Simulation summary

- BaPbHf₂O₆ in P4/mmm, tetragonal: HSE06@PBE calculated band gap 4.86 eV
- Cd₃ZnS₂Se₂ in Pm, monoclinic: HSE06@PBE calculated band gap 1.64 eV